Simulation summary

With RPBE-D3//r2SCAN+rVV10, we obtain for MgCp2 adsorbed on α-cristobalite SiO2(101) with 4.9 single silanols per nm² (adsorbed without dissociation, 0.61/nm²) (remark: the same calculation in r2SCAN+rVV10 missed its lab check; partly dissociated, with a bond stretched by over 18%) an E<sub>ads</sub> (negative for stable adsorption) of -0.77 eV. Calculations on CO<sub>2</sub>(ads) on Si-terminated t-MoSi<sub>2</sub>(112) (O precoverage = 12.1 nm⁻²) (slab cell with a surface area of 1.24 nm²) with rev-vdW-DF2 (remark: this method missed its lab check on clean surfaces; the surface itself rearranges; the layer has a lower arrangement that the search missed; may include a further rebuilding of the surface) yield an adsorption energy (negative values indicate binding) of -0.31 eV.